Simulation summary

## Ta-Rh-Zn compound TaRh2Zn (I4/mmm)
GGA-PBEsol results
bulk resistivity × MFP, directional mean: 13.39 10⁻¹⁶ Ω m²
basal-plane resistivity scaling figure of merit (ρ_0λ): 42.00 10⁻¹⁶ Ω m²
ρ_0 × λ (∥ c): 5.671 10⁻¹⁶ Ω m²
isotropic Poisson ratio (VRH): 0.334
longitudinal sound velocity v_l (polycrystalline): 5.262 km s⁻¹
transverse wave speed c_T in a polycrystalline solid: 2.628 km s⁻¹

## W-Mo-Pt compound WMoPt2 (I4/mmm)
GGA-PBEsol results
bulk resistivity × MFP, directional mean: 10.34 10⁻¹⁶ Ω m²
basal-plane resistivity scaling figure of merit (ρ_0λ): 11.05 10⁻¹⁶ Ω m²
ρ_0 × λ (∥ c): 9.161 10⁻¹⁶ Ω m²
isotropic Poisson ratio (VRH): 0.280
longitudinal sound velocity v_l (polycrystalline): 5.341 km s⁻¹
transverse wave speed c_T in a polycrystalline solid: 2.951 km s⁻¹

## TiNiP (P-6m2)
GGA-PBEsol results
bulk resistivity × MFP, directional mean: 9.957 10⁻¹⁶ Ω m²
basal-plane resistivity scaling figure of merit (ρ_0λ): 12.14 10⁻¹⁶ Ω m²
ρ_0 × λ (∥ c): 7.323 10⁻¹⁶ Ω m²
isotropic Poisson ratio (VRH): 0.291
longitudinal sound velocity v_l (polycrystalline): 7.154 km s⁻¹
transverse wave speed c_T in a polycrystalline solid: 3.884 km s⁻¹

## Ta-Cu compound TaCu2 (I4/mmm)
GGA-PBEsol results
bulk resistivity × MFP, directional mean: 5.664 10⁻¹⁶ Ω m²
basal-plane resistivity scaling figure of merit (ρ_0λ): 4.937 10⁻¹⁶ Ω m²
ρ_0 × λ (∥ c): 8.026 10⁻¹⁶ Ω m²
isotropic Poisson ratio (VRH): 0.363
longitudinal sound velocity v_l (polycrystalline): 4.515 km s⁻¹
transverse wave speed c_T in a polycrystalline solid: 2.092 km s⁻¹

## Zn-Pd-Cu-Sn compound ZnPdCuSn (I-4m2)
GGA-PBEsol results
bulk resistivity × MFP, directional mean: 14.06 10⁻¹⁶ Ω m²
basal-plane resistivity scaling figure of merit (ρ_0λ): 11.74 10⁻¹⁶ Ω m²
ρ_0 × λ (∥ c): 23.29 10⁻¹⁶ Ω m²
isotropic Poisson ratio (VRH): 0.375
longitudinal sound velocity v_l (polycrystalline): 4.257 km s⁻¹
transverse wave speed c_T in a polycrystalline solid: 1.902 km s⁻¹

## scandium gold antimonide (ScAu2Sb) (I4/mmm)
GGA-PBEsol results
bulk resistivity × MFP, directional mean: 12.59 10⁻¹⁶ Ω m²
basal-plane resistivity scaling figure of merit (ρ_0λ): 15.20 10⁻¹⁶ Ω m²
ρ_0 × λ (∥ c): 9.366 10⁻¹⁶ Ω m²
isotropic Poisson ratio (VRH): 0.403
longitudinal sound velocity v_l (polycrystalline): 3.478 km s⁻¹
transverse wave speed c_T in a polycrystalline solid: 1.404 km s⁻¹

## Hf-Zn-Cu-Al compound HfZnCuAl (F-43m)
GGA-PBEsol results
bulk resistivity × MFP, directional mean: 17.57 10⁻¹⁶ Ω m²
isotropic Poisson ratio (VRH): 0.356
longitudinal sound velocity v_l (polycrystalline): 4.490 km s⁻¹
transverse wave speed c_T in a polycrystalline solid: 2.124 km s⁻¹
elastic-constant Debye temperature T_D: 287.8 K

## calcium cobalt silicide (CaCo2Si2) (I4/mmm), on the lattice of CaAg2Si2
GGA-PBEsol results
bulk resistivity × MFP, directional mean: 13.22 10⁻¹⁶ Ω m²
basal-plane resistivity scaling figure of merit (ρ_0λ): 12.44 10⁻¹⁶ Ω m²
ρ_0 × λ (∥ c): 15.11 10⁻¹⁶ Ω m²

## Ti-W-Al compound Ti2WAl (P4/mmm)
GGA-PBEsol results
bulk resistivity × MFP, directional mean: 12.09 10⁻¹⁶ Ω m²
basal-plane resistivity scaling figure of merit (ρ_0λ): 10.72 10⁻¹⁶ Ω m²
ρ_0 × λ (∥ c): 16.21 10⁻¹⁶ Ω m²
isotropic Poisson ratio (VRH): 0.279
longitudinal sound velocity v_l (polycrystalline): 5.671 km s⁻¹
transverse wave speed c_T in a polycrystalline solid: 3.139 km s⁻¹

## niobium palladium germanide (NbPdGe) (I4mm)
GGA-PBEsol results
bulk resistivity × MFP, directional mean: 11.43 10⁻¹⁶ Ω m²
basal-plane resistivity scaling figure of merit (ρ_0λ): 8.993 10⁻¹⁶ Ω m²
ρ_0 × λ (∥ c): 25.01 10⁻¹⁶ Ω m²
isotropic Poisson ratio (VRH): 0.387
longitudinal sound velocity v_l (polycrystalline): 5.012 km s⁻¹
transverse wave speed c_T in a polycrystalline solid: 2.155 km s⁻¹

## LaAg3Si (I4mm)
GGA-PBEsol results
bulk resistivity × MFP, directional mean: 15.14 10⁻¹⁶ Ω m²
basal-plane resistivity scaling figure of merit (ρ_0λ): 16.39 10⁻¹⁶ Ω m²
ρ_0 × λ (∥ c): 13.13 10⁻¹⁶ Ω m²
isotropic Poisson ratio (VRH): 0.395
longitudinal sound velocity v_l (polycrystalline): 3.895 km s⁻¹
transverse wave speed c_T in a polycrystalline solid: 1.622 km s⁻¹

## palladium silver carbide (PdAgC2) (R-3m)
GGA-PBEsol results
bulk resistivity × MFP, directional mean: 12.32 10⁻¹⁶ Ω m²
basal-plane resistivity scaling figure of merit (ρ_0λ): 10.97 10⁻¹⁶ Ω m²
ρ_0 × λ (∥ c): 16.36 10⁻¹⁶ Ω m²
isotropic Poisson ratio (VRH): 0.411
longitudinal sound velocity v_l (polycrystalline): 5.114 km s⁻¹
transverse wave speed c_T in a polycrystalline solid: 1.984 km s⁻¹

## MoGeSi (I4mm)
GGA-PBEsol results
bulk resistivity × MFP, directional mean: 54.19 10⁻¹⁶ Ω m²
basal-plane resistivity scaling figure of merit (ρ_0λ): 61.24 10⁻¹⁶ Ω m²
ρ_0 × λ (∥ c): 44.05 10⁻¹⁶ Ω m²
isotropic Poisson ratio (VRH): 0.170
longitudinal sound velocity v_l (polycrystalline): 7.384 km s⁻¹
transverse wave speed c_T in a polycrystalline solid: 4.658 km s⁻¹

## Y-Ru-Al compound Y2RuAl (P4/mmm)
GGA-PBEsol results
bulk resistivity × MFP, directional mean: 14.31 10⁻¹⁶ Ω m²
basal-plane resistivity scaling figure of merit (ρ_0λ): 15.14 10⁻¹⁶ Ω m²
ρ_0 × λ (∥ c): 12.91 10⁻¹⁶ Ω m²
isotropic Poisson ratio (VRH): 0.291
longitudinal sound velocity v_l (polycrystalline): 4.884 km s⁻¹
transverse wave speed c_T in a polycrystalline solid: 2.654 km s⁻¹

## β-lithium aluminide (Fd-3m), +1.5% biaxial strain in the (110) plane
r2SCAN meta-GGA results
remark: doubtful: the differences between the cells may be largely numerical noise or rounding
bulk resistivity × MFP, directional mean: 42.82 10⁻¹⁶ Ω m²

## Zr-Au-Ag compound ZrAuAg2 (I4/mmm)
GGA-PBEsol results
bulk resistivity × MFP, directional mean: 12.80 10⁻¹⁶ Ω m²
basal-plane resistivity scaling figure of merit (ρ_0λ): 10.96 10⁻¹⁶ Ω m²
ρ_0 × λ (∥ c): 19.26 10⁻¹⁶ Ω m²
isotropic Poisson ratio (VRH): 0.362
longitudinal sound velocity v_l (polycrystalline): 4.124 km s⁻¹
transverse wave speed c_T in a polycrystalline solid: 1.917 km s⁻¹